Relaxed structures from a DFT study of interstitial O near the interface of Al2O3 on As-terminated In0.5Ga0.5As(001)

They can include metastable forms and reference structures, such as a clean host or a free molecule. Learned potentials proposed many of the starting structures, and made any amorphous part.

A periodic cell (Al58As56Ga24H4In24O82, charge -2), relaxed in r2SCAN:
248
Lattice="11.849 0 0 0 11.7451 0 -0.5169 -0.4714 31.2563" pbc="T T T"
As 0.92 0.729 0.191
As 7.952 2.071 0.227
As 4.135 4.679 0.177
As 8.122 7.741 0.232
As 10.647 4.806 0.381
H 5.249 5.696 0.375
As 0.669 6.485 0.493
As 3.467 9.332 0.614
As 9.613 9.693 0.631
In 11.802 2.733 1.573
In 5.787 8.701 1.567
Ga 2.64 11.451 1.577
In 5.731 2.907 1.705
Ga 8.534 -0.007 1.76
Ga 8.996 5.918 1.835
Ga 2.626 5.692 1.897
In 11.686 8.585 1.907
As 4.104 1.261 2.978
As 10.099 1.358 3.124
As 7.385 4.41 3.11
As 4.211 7.149 3.164
As 7.264 10.153 3.2
As 1.442 4.074 3.279
As 1.393 10.134 3.284
As 10.121 7.248 3.503
Ga 8.695 2.818 4.585
Ga 2.836 8.639 4.627
In 5.664 11.651 4.64
Ga 2.926 2.725 4.68
In 5.651 5.615 4.738
In 11.566 11.557 4.721
In 11.729 5.602 4.754
Ga 8.667 8.739 4.79
As 1.43 1.294 6.076
As 7.321 1.357 6.082
As 1.437 7.218 6.05
As 7.255 7.198 6.114
As 4.118 10.152 6.14
As 4.032 4.243 6.224
As 10.017 4.229 6.17
As 10.053 10.106 6.267
Ga 2.766 -0.102 7.619
Ga 8.67 -0.112 7.596
In 11.666 2.726 7.581
In 5.704 2.803 7.575
Ga 8.612 5.75 7.612
In 5.759 8.721 7.621
In -0.077 8.54 7.764
Ga 2.393 6.092 8.015
As 4.189 1.294 9.108
As 10.031 1.328 9.075
As 1.385 4.123 9.113
As 7.301 4.243 9.087
O 1.246 7.204 9.135
As 4.277 7.193 9.103
As 9.925 7.196 9.095
As 7.313 10.209 9.111
As 1.392 10.263 9.085
Ga 2.421 8.314 10.267
In -0.116 5.825 10.438
Ga 8.721 2.831 10.539
In 11.638 -0.089 10.574
Ga 2.791 2.734 10.553
In 5.743 5.697 10.616
Ga 8.634 8.694 10.56
In 5.688 11.548 10.678
As 4.041 9.948 11.923
As 7.356 1.387 12.019
As 10.101 4.268 12.002
As 10.074 10.145 12.046
As 1.392 1.366 12.056
As 4.105 4.232 12.083
As 7.283 7.23 12.067
As 1.332 7.111 12.186
Ga 2.826 11.536 13.304
Ga 8.671 5.698 13.399
Ga 8.754 -0.034 13.474
In -0.194 2.828 13.576
In 5.787 2.824 13.554
Ga 2.676 5.637 13.579
In -0.211 8.664 13.574
In 5.67 8.69 13.559
As 4.128 1.237 14.81
As 9.942 7.131 14.915
As 7.406 10.249 14.886
As 1.435 10.254 14.869
As 4.02 7.109 14.998
As 10.137 1.334 15.138
As 7.317 4.41 15.062
As 1.375 4.205 15.202
Ga 2.838 8.844 16.324
Ga 8.771 8.78 16.337
In 5.636 -0.217 16.354
Ga 2.777 2.487 16.444
Ga 8.698 2.909 16.435
In 11.527 5.788 16.497
In -0.096 -0.231 16.636
In 5.547 5.708 16.604
As 6.583 7.98 17.54
As 0.739 7.971 17.555
H 8.432 0.316 17.733
As 2.117 0.565 17.833
As 7.328 1.356 17.755
As 4.564 3.479 17.808
As 4.682 9.622 17.911
As 10.629 9.466 17.96
As 9.977 4.513 18.256
H 1.042 7.66 19.009
Al 2.993 3.976 19.439
O 9.603 -0.222 19.757
O 1.397 4.69 19.755
O 6.884 5.901 19.838
Al -0.179 3.77 19.861
Al 6.925 7.854 19.916
O -0.003 1.983 19.983
Al 8.641 5.715 19.973
Al 1.575 1.08 20.106
Al 7.478 1.755 20.167
O 6.947 9.621 20.21
O 4.509 0.401 20.329
O 8.775 7.491 20.411
Al 10.405 1.069 20.506
O 9.138 2.349 20.532
Al 8.325 10.686 20.522
O 3.817 5.188 20.561
Al 5.602 10.835 20.565
Al 4.517 2.033 20.699
O 2.725 2.539 20.697
O 6.138 2.83 20.699
O 7.114 0.185 20.928
Al 5.477 5.758 20.879
Al 2.127 5.867 21.037
O 5.458 7.524 21.094
O 1.14 -0.086 21.314
O 2.633 7.545 21.401
O 11.148 3.885 21.596
O 8.748 4.973 21.611
O 0.384 6.413 21.6
Al 9.851 8.265 21.654
O -0.301 8.916 21.845
O 9.134 9.89 21.884
Al 9.342 3.34 22.024
Al 4.147 8.339 21.997
O 4.727 10.057 21.99
O 10.501 0.755 22.288
O 6.246 5.147 22.412
Al 1.083 7.875 22.385
Al 0.654 10.422 22.382
O 4.437 2.69 22.473
Al 6.195 3.344 22.453
O 1.993 4.787 22.496
Al 0.193 5.007 22.627
O 7.81 2.57 22.66
Al 2.717 3.204 22.677
Al 7.933 5.919 22.917
O 9.3 7.181 22.987
O 1.938 9.416 23.033
Al 9.744 10.876 23.216
Al 11.424 1.865 23.333
O 1.247 2.448 23.288
Al 4.801 10.998 23.55
O 5.897 0.761 23.745
O 10.112 3.016 23.683
O 4.109 7.733 23.704
O 11.412 10.74 23.827
O 8.474 0.038 24.009
Al 7.475 1.497 24.021
O 3.537 0.534 24.093
O 1.243 7.313 24.08
O 7.1 7.083 24.216
O 6.123 3.163 24.307
O -0.401 5.189 24.312
O 6.14 10.019 24.346
Al 4.639 1.962 24.416
O 8.32 4.874 24.384
O 9.065 9.452 24.529
O 3.234 3.309 24.593
Al 8.821 7.731 24.62
Al 2.593 8.582 24.554
Al 5.402 7.196 24.767
O 3.777 9.986 24.829
Al 9.965 4.313 24.907
Al 7.718 10.457 24.946
O -0.004 1.411 25.002
Al 6.686 4.635 25.1
Al 1.55 2.41 25.184
O 5.126 5.491 25.253
Al 0.832 6.09 25.309
Al -0.118 -0.27 25.401
Al 3.032 -0.28 25.652
O 7.901 1.674 25.811
Al 3.61 4.622 25.79
O 2.493 5.913 25.922
O 9.585 6.968 25.948
O 1.373 10.747 25.916
Al 5.324 9.861 25.97
O 4.945 1.984 26.247
O 0.995 3.705 26.213
O 2.47 1.316 26.265
O 5.333 8.102 26.295
O 2.257 8.446 26.312
O 10.328 0.056 26.476
O 9.866 3.466 26.451
Al 9.528 1.679 26.608
O 7.112 10.26 26.579
O 6.827 4.099 26.745
Al 6.556 2.336 26.768
O 0.31 6.725 26.881
O 4.426 11.126 26.858
Al 10.599 7.554 27.235
O 11.157 9.256 27.247
Al 1.154 9.563 27.329
O 3.515 3.865 27.435
Al 3.508 2.044 27.527
Al 2.153 6.984 27.47
Al 1.12 3.674 27.955
Al 5.214 7.627 28.031
Al 10.635 10.827 27.983
O 3.848 6.531 28.232
Al 7.701 10.018 28.243
Al 9.705 3.712 28.322
Al 6.769 4.861 28.336
O 8.432 8.466 28.335
O 0.48 11.138 28.343
O 9.388 1.937 28.375
O 6.903 2.022 28.427
O 6.602 6.596 28.397
O 1.859 2.141 28.594
O 1.78 8.451 28.646
Al 4.757 11.223 28.629
O 11.372 4.11 28.664
O 8.476 4.926 28.745
O 1.691 5.313 28.675
O 9.054 11.119 28.701
O 10.361 6.761 28.824
O 4.707 9.167 28.756
O 4.464 1.345 28.886
Al 3.633 4.896 28.97
O 6.551 11.166 28.994
Al 8.458 6.872 29.094
Al 8.002 0.805 29.215
O 5.437 4.107 29.192
O 2.981 11.043 29.158
Al 1.557 0.468 29.338
Al -0.076 5.731 29.361
Al 3.066 9.28 29.577
Al 5.673 2.366 29.712
H 9.547 9.425 30.464

A periodic cell (Al58As56Ga24H4In24O82, charge -2), relaxed in r2SCAN:
248
Lattice="11.849 0 0 0 11.7451 0 -0.5169 -0.4714 31.2563" pbc="T T T"
As 0.928 0.753 0.207
As 7.935 2.089 0.228
As 4.127 4.692 0.17
As 8.114 7.747 0.235
As 10.649 4.834 0.374
H 5.234 5.718 0.362
As 0.671 6.511 0.493
As 3.466 9.354 0.615
As 9.603 9.704 0.612
In 11.794 2.763 1.572
In 5.78 8.726 1.571
Ga 2.643 11.464 1.599
Ga 8.541 0.009 1.749
In 5.715 2.942 1.71
Ga 9.001 5.932 1.842
Ga 2.627 5.7 1.891
In 11.67 8.616 1.896
As 4.083 1.312 2.993
As 10.092 1.387 3.115
As 7.385 4.43 3.115
As 4.192 7.165 3.161
As 7.274 10.173 3.19
As 1.418 4.12 3.288
As 1.374 10.142 3.288
As 10.125 7.272 3.506
In 5.668 -0.061 4.605
Ga 8.695 2.835 4.592
Ga 2.801 8.63 4.628
In 11.655 -0.055 4.719
Ga 2.78 2.68 4.704
In 5.741 5.754 4.734
In 11.721 5.643 4.789
Ga 8.641 8.726 4.791
As 4.159 10.116 6.016
As 7.332 1.353 6.089
As 4.164 4.187 6.118
As 1.544 1.201 6.216
As 10.037 4.216 6.176
As 1.472 7.181 6.166
As 7.27 7.27 6.23
As 10.059 10.189 6.157
In -0.105 2.726 7.547
Ga 8.728 -0.094 7.616
In 5.782 2.813 7.639
Ga 2.788 5.638 7.599
Ga 8.679 5.759 7.61
In 11.628 8.629 7.597
In 5.635 8.807 7.763
Ga 3.126 11.253 7.974
As 4.166 7.04 9.036
As 10.082 1.369 9.065
As 1.367 4.267 9.082
As 7.356 4.289 9.118
As 10.067 7.165 9.116
As 1.26 10.128 9.11
O 4.276 10.123 9.089
As 7.453 10.174 9.099
As 4.17 1.441 9.153
Ga 3.145 8.97 10.195
In 5.632 11.46 10.488
In 11.602 -0.112 10.589
Ga 8.717 2.796 10.551
Ga 2.771 2.867 10.558
In -0.163 5.746 10.633
In 5.705 5.687 10.612
Ga 8.753 8.707 10.569
As 7.336 1.321 11.969
As 1.396 1.378 12.008
As 1.509 7.23 11.957
As 7.309 7.225 12.015
As 4.114 4.243 12.133
As 10.081 4.207 12.062
As 10.103 10.137 12.112
As 4.194 10.052 12.162
Ga 2.77 -0.153 13.376
Ga 8.659 5.708 13.411
Ga 8.743 -0.022 13.471
In 5.82 2.784 13.522
Ga 2.61 5.693 13.497
In -0.114 8.571 13.478
In -0.162 2.784 13.611
In 5.766 8.591 13.666
As 4.139 1.257 14.832
As 9.976 7.141 14.884
As 1.407 10.222 14.87
As 7.433 10.255 14.921
As 3.991 7.078 15
As 7.308 4.398 15.055
As 10.13 1.321 15.155
As 1.39 4.224 15.188
Ga 2.85 8.846 16.319
Ga 8.806 8.772 16.338
In 5.628 -0.227 16.367
Ga 8.698 2.913 16.439
Ga 2.773 2.504 16.453
In 11.519 5.775 16.483
In 5.53 5.687 16.606
In -0.107 11.49 16.644
As 0.748 7.952 17.547
As 6.586 7.962 17.53
H 8.431 0.318 17.735
As 2.108 0.567 17.825
As 7.325 1.355 17.755
As 4.565 3.467 17.827
As 4.686 9.604 17.917
As 10.64 9.44 17.98
As 9.97 4.515 18.254
H 1.059 7.633 18.998
Al 2.984 3.977 19.443
O 9.601 -0.228 19.756
O 1.388 4.691 19.755
O 6.877 5.899 19.839
Al -0.187 3.769 19.859
Al 6.918 7.852 19.912
O -0.01 1.982 19.981
Al 8.633 5.714 19.972
Al 1.567 1.078 20.1
Al 7.473 1.753 20.166
O 6.943 9.619 20.204
O 4.506 0.4 20.325
O 8.768 7.49 20.411
Al 10.4 1.066 20.505
O 9.133 2.345 20.532
Al 8.321 10.684 20.521
O 3.807 5.191 20.563
Al 5.598 10.835 20.564
Al 4.512 2.034 20.692
O 2.718 2.536 20.693
O 6.135 2.828 20.7
O 7.111 0.182 20.928
Al 5.469 5.759 20.88
Al 2.118 5.87 21.037
O 5.451 7.524 21.092
O 1.132 -0.088 21.311
O 2.625 7.547 21.403
O 11.14 3.884 21.594
O 8.741 4.972 21.609
O 0.376 6.415 21.6
Al 9.845 8.264 21.652
O -0.309 8.918 21.848
O 9.126 9.888 21.885
Al 9.335 3.339 22.022
Al 4.141 8.34 21.997
O 4.722 10.057 21.989
O 10.495 0.753 22.288
O 6.239 5.148 22.412
Al 1.076 7.876 22.388
Al 0.647 10.424 22.382
O 4.429 2.69 22.469
Al 6.188 3.343 22.452
O 1.983 4.786 22.495
Al 0.183 5.008 22.625
O 7.803 2.57 22.661
Al 2.71 3.204 22.676
Al 7.926 5.919 22.915
O 9.294 7.181 22.986
O 1.929 9.418 23.036
Al 9.737 10.874 23.217
Al 11.417 1.864 23.332
O 1.24 2.445 23.287
Al 4.794 10.999 23.55
O 5.89 0.762 23.745
O 10.105 3.016 23.681
O 4.102 7.736 23.704
O 11.406 10.742 23.83
O 8.468 0.038 24.01
Al 7.47 1.497 24.02
O 3.531 0.536 24.092
O 1.237 7.311 24.081
O 7.093 7.084 24.216
O 6.115 3.165 24.306
O 11.439 5.191 24.309
O 6.133 10.02 24.347
Al 4.632 1.965 24.413
O 8.314 4.875 24.382
O 9.058 9.453 24.53
O 3.226 3.313 24.59
Al 8.814 7.731 24.619
Al 2.586 8.582 24.555
Al 5.396 7.199 24.767
O 3.769 9.989 24.83
Al 9.958 4.313 24.903
Al 7.71 10.458 24.947
O -0.014 1.415 25.004
Al 6.679 4.638 25.097
Al 1.54 2.414 25.182
O 5.119 5.495 25.251
Al 0.826 6.086 25.309
Al -0.126 -0.266 25.403
Al 3.024 -0.276 25.651
O 7.894 1.677 25.81
Al 3.604 4.625 25.787
O 2.489 5.918 25.922
O 9.575 6.972 25.95
O 1.364 10.754 25.923
Al 5.316 9.864 25.971
O 4.937 1.989 26.246
O 0.988 3.715 26.208
O 2.462 1.322 26.262
O 5.326 8.105 26.295
O 2.248 8.452 26.312
O 9.86 3.468 26.45
O 10.32 0.058 26.478
Al 9.521 1.682 26.608
O 7.104 10.265 26.581
O 6.821 4.103 26.742
Al 6.549 2.341 26.764
O 0.304 6.727 26.879
O 4.419 11.132 26.857
Al 10.594 7.556 27.233
O 11.15 9.26 27.25
Al 1.147 9.568 27.332
O 3.506 3.869 27.432
Al 3.499 2.049 27.524
Al 2.146 6.988 27.469
Al 1.113 3.68 27.952
Al 5.208 7.631 28.031
Al 10.626 10.831 27.986
O 3.841 6.537 28.232
Al 7.691 10.025 28.246
Al 9.698 3.717 28.318
Al 6.762 4.865 28.334
O 8.42 8.473 28.341
O 9.38 1.943 28.375
O 6.895 2.027 28.424
O 6.595 6.599 28.397
O 0.469 11.142 28.353
O 1.85 2.146 28.591
O 1.773 8.455 28.648
Al 4.749 11.23 28.628
O 11.365 4.114 28.662
O 8.468 4.929 28.744
O 1.684 5.318 28.674
O 9.045 11.126 28.703
O 10.353 6.765 28.823
O 4.701 9.172 28.754
O 4.455 1.351 28.885
Al 3.625 4.902 28.965
O 6.542 11.174 28.997
Al 8.45 6.876 29.095
Al 7.993 0.814 29.216
O 5.428 4.112 29.189
O 2.972 11.048 29.155
Al 1.55 0.474 29.341
Al -0.086 5.734 29.363
Al 3.061 9.286 29.575
Al 5.665 2.372 29.708
H 9.552 9.41 30.447

A periodic cell (Al58As56Ga24H4In24O82), relaxed in r2SCAN:
248
Lattice="11.849 0 0 0 11.7451 0 -0.5169 -0.4714 31.2563" pbc="T T T"
As 0.934 0.708 0.212
As 7.965 2.056 0.233
As 4.151 4.688 0.195
As 8.133 7.727 0.25
As 10.667 4.809 0.377
H 5.263 5.706 0.394
As 0.693 6.475 0.476
As 3.475 9.293 0.613
As 9.62 9.686 0.635
In 11.815 2.733 1.554
In 5.805 8.7 1.554
Ga 2.655 11.409 1.573
Ga 8.534 -0.012 1.743
In 5.737 2.908 1.669
Ga 9.031 5.916 1.836
Ga 2.641 5.689 1.896
In 11.729 8.591 1.855
As 4.13 1.222 2.95
As 10.103 1.361 3.106
As 7.416 4.389 3.083
As 4.2 7.17 3.183
As 7.267 10.155 3.208
As 1.428 4.091 3.284
As 1.411 10.108 3.306
As 10.18 7.263 3.478
Ga 2.853 2.618 4.579
Ga 8.711 2.812 4.567
In 5.751 5.688 4.66
Ga 2.821 8.611 4.683
Ga 8.713 8.739 4.726
In 5.655 11.63 4.651
In 11.595 11.589 4.675
In 11.75 5.64 4.779
As 4.233 4.038 6.018
As 1.432 1.276 6.114
As 7.347 1.329 6.066
As 10.045 4.216 6.148
As 7.363 7.199 6.093
As 1.501 7.147 6.19
As 4.115 10.135 6.175
As 10.075 10.135 6.218
Ga 2.868 5.494 7.417
Ga 8.693 -0.112 7.591
In 5.799 2.732 7.643
In 11.7 2.775 7.597
Ga 8.708 5.745 7.591
In 5.828 8.702 7.553
In -0.114 8.637 7.666
Ga 2.751 11.596 7.655
As 4.375 6.881 8.748
As 1.444 4.277 9.048
As 4.145 1.315 9.112
As 10.015 1.385 9.051
As 7.323 4.306 9.087
As 10.05 7.206 9.092
As 7.339 10.186 9.091
As 1.29 10.275 9.149
O 2.985 7.805 9.304
Ga 2.768 2.813 10.538
Ga 8.704 2.853 10.523
In 11.662 5.731 10.538
In 5.748 -0.126 10.608
In 11.552 -0.024 10.589
In 5.718 5.694 10.646
Ga 8.693 8.715 10.562
Ga 2.529 8.837 10.732
As 1.368 1.413 12.017
As 7.349 1.43 12.023
As 10.08 4.236 12.04
As 7.296 7.247 12.027
As 4.176 10.089 12.04
As 4.078 4.255 12.097
As 1.284 7.197 12.111
As 10.044 10.186 12.069
Ga 2.774 -0.122 13.337
Ga 8.655 5.726 13.412
Ga 8.727 0 13.496
Ga 2.639 5.7 13.534
In -0.186 2.822 13.621
In 5.773 2.854 13.572
In 5.736 8.648 13.631
In 11.584 8.681 13.588
As 4.118 1.273 14.818
As 1.406 10.272 14.841
As 9.913 7.152 14.929
As 7.386 10.295 14.913
As 3.99 7.132 14.97
As 7.308 4.432 15.06
As 10.11 1.355 15.152
As 1.363 4.269 15.176
Ga 2.826 8.881 16.302
In 5.598 -0.185 16.394
Ga 2.765 2.548 16.433
Ga 8.743 8.807 16.353
Ga 8.684 2.939 16.47
In 11.504 5.808 16.513
In -0.108 -0.208 16.638
In 5.513 5.729 16.594
As 0.732 7.997 17.527
As 6.559 7.989 17.529
H 8.411 0.333 17.732
As 2.111 0.601 17.798
As 7.308 1.375 17.772
As 4.561 3.519 17.769
As 4.649 9.619 17.895
As 10.62 9.489 17.951
As 9.976 4.511 18.254
H 1.057 7.71 18.98
Al 3.004 3.968 19.442
O 9.598 -0.222 19.742
O 1.402 4.68 19.749
O 6.875 5.905 19.824
Al -0.171 3.762 19.863
Al 6.916 7.855 19.915
O -0.003 1.976 19.971
Al 8.629 5.717 19.974
Al 1.575 1.076 20.092
Al 7.468 1.758 20.196
O 6.94 9.628 20.189
O 4.517 0.376 20.312
O 8.771 7.493 20.4
Al 10.402 1.065 20.501
O 9.136 2.35 20.522
Al 8.329 10.683 20.519
O 3.818 5.178 20.562
Al 5.62 10.837 20.611
O 2.742 2.519 20.662
O 6.104 2.816 20.705
Al 4.503 1.989 20.756
Al 5.474 5.758 20.879
O 7.122 0.181 20.951
Al 2.128 5.857 21.04
O 5.454 7.526 21.088
O 1.148 -0.103 21.289
O 2.633 7.534 21.402
O 11.144 3.883 21.59
O 8.739 4.97 21.604
O 0.384 6.405 21.596
Al 9.851 8.255 21.653
O -0.3 8.908 21.84
O 9.134 9.881 21.875
Al 9.339 3.337 22.018
Al 4.142 8.332 22.005
O 4.733 10.049 22.006
O 10.503 0.749 22.279
O 6.24 5.143 22.407
Al 1.082 7.865 22.388
Al 0.661 10.414 22.371
O 4.42 2.671 22.494
Al 6.184 3.342 22.46
O 1.987 4.777 22.499
O 7.799 2.561 22.643
Al 0.186 5.004 22.628
Al 2.715 3.209 22.731
Al 7.928 5.913 22.92
O 9.299 7.171 22.983
O 1.941 9.406 23.031
Al 9.745 10.859 23.215
Al 11.416 1.853 23.337
O 1.244 2.429 23.301
Al 4.801 10.984 23.57
O 5.897 0.752 23.74
O 10.105 3.009 23.676
O 4.109 7.723 23.709
O 11.419 10.737 23.817
O 8.478 0.029 24.004
Al 7.479 1.486 24.011
O 3.539 0.52 24.107
O 1.239 7.302 24.085
O 7.101 7.077 24.216
O 6.122 3.155 24.309
O -0.401 5.178 24.315
Al 4.641 1.946 24.426
O 8.317 4.864 24.382
O 6.143 10.012 24.359
O 9.07 9.446 24.524
O 3.23 3.301 24.608
Al 8.823 7.724 24.618
Al 2.591 8.57 24.557
Al 5.404 7.188 24.772
O 3.778 9.972 24.841
Al 9.962 4.304 24.902
O -0.025 1.404 25.014
Al 7.724 10.451 24.952
Al 6.687 4.625 25.107
Al 1.536 2.392 25.202
O 5.128 5.483 25.26
Al 0.83 6.079 25.316
Al -0.121 -0.285 25.397
Al 3.029 -0.296 25.662
O 7.907 1.663 25.804
Al 3.615 4.614 25.799
O 2.492 5.901 25.929
O 9.585 6.962 25.949
O 1.367 10.736 25.925
Al 5.329 9.849 25.981
O 0.992 3.691 26.228
O 2.466 1.302 26.275
O 4.95 1.966 26.253
O 5.34 8.09 26.305
O 2.252 8.434 26.314
O 9.867 3.455 26.446
O 10.325 0.032 26.477
Al 9.539 1.663 26.594
O 7.119 10.253 26.587
Al 6.564 2.321 26.762
O 6.828 4.085 26.751
O 0.312 6.7 26.902
O 4.424 11.11 26.871
Al 10.601 7.541 27.236
O 11.159 9.24 27.254
Al 1.152 9.548 27.332
O 3.525 3.849 27.441
Al 3.513 2.029 27.529
Al 2.163 6.975 27.468
Al 1.12 3.65 27.967
Al 5.224 7.612 28.037
Al 10.638 10.812 27.984
O 3.853 6.52 28.239
Al 9.707 3.699 28.304
Al 6.771 4.84 28.344
Al 7.703 10.008 28.25
O 9.393 1.923 28.366
O 6.911 2.012 28.426
O 6.606 6.575 28.415
O 8.422 8.454 28.358
O 0.481 11.12 28.361
O 1.864 2.123 28.61
Al 4.763 11.209 28.638
O 11.37 4.097 28.669
O 1.703 5.285 28.687
O 1.784 8.435 28.651
O 9.062 11.103 28.714
O 8.478 4.905 28.755
O 10.357 6.75 28.828
O 4.718 9.151 28.77
O 4.466 1.33 28.894
Al 3.633 4.884 28.967
O 6.558 11.161 29.005
Al 8.457 6.851 29.089
Al 8.014 0.795 29.202
O 5.437 4.09 29.209
O 2.989 11.026 29.181
Al 1.565 0.448 29.342
Al -0.065 5.726 29.33
Al 3.074 9.261 29.574
Al 5.68 2.347 29.699
H 9.511 9.43 30.46

A periodic cell (Al58As56Ga24H4In24O82), relaxed in r2SCAN:
248
Lattice="11.849 0 0 0 11.7451 0 -0.5169 -0.4714 31.2563" pbc="T T T"
As 0.915 0.747 0.204
As 7.934 2.088 0.226
As 4.131 4.728 0.19
As 8.104 7.752 0.239
As 10.64 4.853 0.383
H 5.242 5.749 0.382
As 0.661 6.523 0.475
As 3.439 9.357 0.62
As 9.586 9.715 0.621
In 11.792 2.771 1.54
In 5.767 8.727 1.529
Ga 2.631 11.479 1.59
Ga 8.507 0.022 1.723
In 5.708 2.959 1.671
Ga 8.995 5.954 1.843
Ga 2.615 5.742 1.88
In 11.677 8.628 1.869
As 4.086 1.322 2.991
As 10.067 1.407 3.088
As 7.373 4.435 3.101
As 4.177 7.203 3.177
As 7.218 10.194 3.168
As 1.404 4.144 3.265
As 1.381 10.145 3.297
As 10.117 7.307 3.499
In 5.636 -0.064 4.617
Ga 2.834 2.762 4.639
Ga 8.675 2.849 4.562
In 11.567 11.64 4.645
In 5.704 5.728 4.695
Ga 2.798 8.652 4.669
Ga 8.6 8.771 4.722
In 11.706 5.661 4.754
As 1.401 1.347 6.079
As 7.294 1.382 6.057
As 10.007 4.255 6.141
As 4.127 10.162 6.133
As 9.973 10.207 6.145
As 4.157 4.205 6.162
As 1.453 7.179 6.16
As 7.273 7.246 6.159
Ga 2.781 -0.077 7.549
In 11.572 8.63 7.506
Ga 8.627 -0.068 7.582
In 11.657 2.806 7.583
Ga 2.779 5.687 7.611
Ga 8.666 5.769 7.605
In 5.753 2.775 7.657
In 5.711 8.717 7.657
As 1.07 10.446 8.824
As 9.938 1.448 9.026
As 4.155 1.283 9.114
As 1.411 4.247 9.078
As 7.286 4.332 9.099
As 4.118 7.177 9.07
As 10.057 7.196 9.096
As 7.341 10.181 9.09
O 1.659 9.62 10.269
In 11.492 0.039 10.537
Ga 2.786 2.781 10.543
Ga 8.654 2.879 10.537
In 11.647 5.691 10.565
In 5.678 5.751 10.601
Ga 8.702 8.703 10.562
In 5.764 11.581 10.633
Ga 2.916 8.415 10.806
As 1.403 1.333 11.985
As 7.384 1.383 12.033
As 7.33 7.205 12.022
As 10.11 10.148 12.027
As 4.145 4.197 12.078
As 10.089 4.188 12.059
As 1.407 7.003 12.14
As 4.295 9.992 12.099
Ga 2.813 11.523 13.304
Ga 8.685 5.693 13.42
Ga 8.79 -0.056 13.485
In -0.137 8.632 13.485
In -0.14 2.749 13.605
In 5.816 2.804 13.578
Ga 2.699 5.536 13.591
In 5.84 8.592 13.693
As 4.142 1.213 14.792
As 1.449 10.214 14.833
As 10 7.139 14.869
As 7.476 10.256 14.942
As 4.041 7.053 14.966
As 7.339 4.395 15.066
As 10.15 1.307 15.152
As 1.392 4.159 15.215
Ga 2.878 8.813 16.278
In 5.642 -0.228 16.37
Ga 8.834 8.754 16.353
Ga 2.797 2.443 16.451
Ga 8.719 2.903 16.466
In 11.536 5.766 16.484
In 5.552 5.679 16.618
In -0.07 11.477 16.631
As 0.789 7.936 17.516
As 6.61 7.953 17.515
H 8.434 0.304 17.74
As 2.144 0.512 17.82
As 7.331 1.346 17.765
As 4.572 3.462 17.789
As 4.685 9.578 17.866
As 10.686 9.428 17.965
As 9.985 4.503 18.24
H 1.122 7.63 18.963
Al 3.005 3.961 19.437
O 9.621 -0.244 19.734
O 1.405 4.674 19.739
O 6.881 5.897 19.823
Al -0.166 3.752 19.852
Al 6.926 7.851 19.907
O 0.005 1.965 19.952
Al 8.636 5.711 19.965
Al 1.58 1.06 20.089
Al 7.478 1.751 20.188
O 6.949 9.625 20.182
O 4.54 0.376 20.303
O 8.778 7.487 20.396
Al 10.413 1.052 20.491
O 9.147 2.338 20.514
O 3.822 5.177 20.547
Al 8.343 10.675 20.511
Al 5.638 10.838 20.616
Al 4.513 1.998 20.719
O 2.739 2.51 20.657
O 6.122 2.815 20.695
Al 5.477 5.756 20.873
O 7.143 0.176 20.951
Al 2.131 5.855 21.028
O 5.46 7.524 21.081
O 1.145 -0.104 21.298
O 2.638 7.531 21.398
O 11.152 3.872 21.58
O 8.748 4.963 21.595
O 0.388 6.401 21.588
Al 9.856 8.249 21.649
O -0.298 8.903 21.84
O 9.137 9.874 21.873
Al 9.344 3.329 22.008
Al 4.147 8.331 21.999
O 4.738 10.049 22
O 10.504 0.744 22.272
Al 6.188 3.338 22.45
O 6.245 5.141 22.401
Al 1.086 7.861 22.383
Al 0.658 10.41 22.373
O 4.426 2.672 22.474
O 1.992 4.772 22.485
O 7.804 2.559 22.638
Al 0.192 4.997 22.617
Al 2.718 3.2 22.709
Al 7.932 5.908 22.909
O 9.298 7.169 22.979
O 1.941 9.404 23.029
Al 9.743 10.856 23.212
Al 11.419 1.85 23.327
O 1.245 2.431 23.291
Al 4.799 10.987 23.564
O 5.897 0.753 23.737
O 10.108 3.006 23.667
O 4.111 7.727 23.704
O 11.415 10.735 23.819
O 8.477 0.027 24.002
Al 7.48 1.485 24.004
O 3.537 0.524 24.099
O 1.243 7.297 24.08
O 7.099 7.071 24.214
O 6.121 3.158 24.301
O -0.4 5.176 24.303
Al 4.64 1.951 24.416
O 8.319 4.862 24.373
O 6.14 10.011 24.354
O 9.064 9.444 24.522
O 3.23 3.304 24.595
Al 8.818 7.722 24.612
Al 2.591 8.57 24.552
Al 5.404 7.193 24.77
O 3.773 9.977 24.836
Al 9.963 4.302 24.89
Al 7.72 10.452 24.948
O -0.025 1.408 25.007
Al 6.686 4.633 25.093
Al 1.534 2.401 25.19
O 5.125 5.488 25.252
Al 0.83 6.073 25.31
Al -0.125 -0.279 25.395
Al 3.025 -0.289 25.656
O 7.905 1.669 25.797
Al 3.613 4.618 25.788
O 2.493 5.907 25.926
O 9.578 6.963 25.946
O 1.363 10.745 25.926
Al 5.323 9.856 25.976
O 4.944 1.974 26.245
O 0.989 3.703 26.217
O 2.461 1.311 26.267
O 5.335 8.097 26.302
O 2.246 8.441 26.31
O 9.866 3.46 26.438
O 10.321 0.04 26.473
Al 9.533 1.669 26.59
O 7.111 10.265 26.584
Al 6.56 2.331 26.748
O 6.824 4.095 26.74
O 0.309 6.703 26.892
O 4.418 11.117 26.866
Al 10.6 7.545 27.224
O 11.152 9.246 27.248
Al 1.146 9.556 27.328
O 3.518 3.859 27.433
Al 3.506 2.039 27.519
Al 2.158 6.983 27.461
Al 1.109 3.663 27.958
Al 5.215 7.623 28.036
Al 10.628 10.818 27.979
O 3.844 6.53 28.237
Al 7.691 10.023 28.248
Al 9.698 3.711 28.291
Al 6.762 4.848 28.334
O 9.384 1.935 28.362
O 6.902 2.022 28.413
O 6.597 6.583 28.408
O 8.405 8.469 28.357
O 0.468 11.126 28.362
O 1.853 2.135 28.599
O 1.776 8.443 28.647
Al 4.752 11.221 28.633
O 11.36 4.109 28.667
O 8.47 4.915 28.747
O 1.692 5.295 28.684
O 9.052 11.117 28.709
O 10.346 6.761 28.817
O 4.706 9.16 28.772
O 4.455 1.341 28.887
Al 3.624 4.894 28.959
O 6.547 11.175 29.004
Al 8.445 6.862 29.078
Al 8.005 0.811 29.196
O 5.428 4.099 29.203
O 2.976 11.04 29.171
Al 1.552 0.462 29.332
Al -0.078 5.739 29.327
Al 3.059 9.277 29.571
Al 5.672 2.356 29.686
H 9.5 9.442 30.45
